- non-crystalline In–Ga–Zn oxide with [In]:[Ga]:[Zn] = 1:3:6, Zn atom (bonded to 4 O at 1.92 to 2.11 Å) (the higher in coupling of 2 such), sample 7, generated by quenching, no defect introduced: LAK on r²SCAN geometries (remark: such values missed their lab check; a learned potential made the glass) quadrupole coupling C_Q of ⁶⁷Zn 29.2 MHz
- amorphous GaZnO_x (Ga/Zn = 1/2), Zn atom (bonded to 4 O; 3.89 Å from the defect) at an O vacancy holding one H (charge +1; as H on metal; the missing O was bonded to 1 Ga and 2 Zn; nearest metals Ga at 1.7 Å, Zn at 1.9 Å, Zn at 3.3 Å, Zn at 3.3 Å and Ga at 3.3 Å): LAK on r²SCAN geometries (remark: such values missed their lab check; a learned potential made the glass) quadrupole coupling C_Q of ⁶⁷Zn 22.4 MHz
- amorphous InZnO_x (In/Zn = 1/2), Zn atom (bonded to 4 O at 1.96 to 2.00 Å), sample 4, generated by quenching, no defect introduced: LAK on r²SCAN geometries (remark: such values missed their lab check; a learned potential made the glass) quadrupole coupling C_Q of ⁶⁷Zn 20.2 MHz
- amorphous GaZnO_x (Ga/Zn = 1/5), Zn atom (bonded to 4 O; 2.61 Å from the defect) at interstitial H (charge +1; as a hydroxyl; nearest metals Ga at 2.5 Å, Zn at 2.6 Å, Zn at 2.9 Å, Zn at 2.9 Å and Zn at 3.0 Å): LAK on r²SCAN geometries (remark: such values missed their lab check; a learned potential made the glass) quadrupole coupling C_Q of ⁶⁷Zn 26.5 MHz